First-principles data

subsurface interstitial Cl under the Si-terminated TaSi2(10-12) surface, 1.0 Cl atoms/nm², most stable site 2.15 to 4.3 Å deep / rev-vdW-DF2 (remark: metastable, as a structure with a displaced host atom lies over 1 eV lower) / vertical position of Cl above the clean surface's outermost atoms: -4.22 Å / closest chlorine–silicon contact distance: 2.18 Å / closest chlorine–tantalum contact distance: 2.27 Å / net charge on chlorine (Bader partitioning): -1.06 e